crystal & symmetry & theory & formation energy [eV per atom] \\
\hline
LaYMo2Si2C & Cm & r²SCAN & -0.60 \\
BiSAt & P21/m & r2SCAN+rVV10 & -0.39 \\